First-principles data

r²SCAN predicts that OsGe32Si31(100) surface (No. 215) (remark: may be polar) has a γ_surf of 1.45 J/m2.
r²SCAN predicts that the (111) surface of MgHg2 (I4/mmm) has a γ_surf of 0.51 J/m2.